Simulation summary

ordered Ge<sub>1.5</sub>Sn<sub>1.5</sub>N<sub>4</sub> (space group Pm) by PBE => average distance from Sn to its 4 nearest neighbors 2.038 Å
SnGe3F8 (space group C2) by PBE => average distance from Sn to its 4 nearest neighbors 2.269 Å, average distance from Ge to its 4 nearest neighbors 2.102 Å
GeHf<sub>4</sub>SnN<sub>8</sub> (space group Pm) by PBE => average distance from Sn to its 4 nearest neighbors 2.063 Å, average distance from Hf to its 4 nearest neighbors 2.075 Å
SnZr<sub>2</sub>GeSi<sub>2</sub>N<sub>8</sub> (space group Pm) by PBEsol => average distance from Sn to its 4 nearest neighbors 2.030 Å, average distance from Zr to its 4 nearest neighbors 2.041 Å
GeSnSiN<sub>4</sub> (space group I2<sub>1</sub>2<sub>1</sub>2<sub>1</sub>) by PBEsol => average distance from Sn to its 4 nearest neighbors 2.036 Å
Sn<sub>3</sub>MgO<sub>4</sub> (space group P2<sub>1</sub>/m) by PBEsol => average distance from Sn to its 4 nearest neighbors 2.234 Å
HfSn2GeSi2N8 (space group Pm) by PBEsol => average distance from Sn to its 4 nearest neighbors 2.030 Å, average distance from Hf to its 4 nearest neighbors 2.013 Å
ordered SnS<sub>0.25</sub>Se<sub>1.75</sub> (space group C2) by r²SCAN => average distance from Sn to its 4 nearest neighbors 2.531 Å
SnMg<sub>4</sub>GeSi<sub>2</sub>N<sub>8</sub> (space group P1) by PBE => average distance from Sn to its 4 nearest neighbors 2.063 Å
Ge<sub>2</sub>SnSiO<sub>8</sub> (space group P1) by PBEsol => average distance from Sn to its 4 nearest neighbors 1.940 Å
Sn<sub>3</sub>Ge<sub>8</sub>Si<sub>3</sub> (space group Cm) by PBE => average distance from Sn to its 4 nearest neighbors 2.702 Å
Ba2SnPbTi4O12 (space group Amm2) by PBE => average distance from Sn to its 4 nearest neighbors 2.282 Å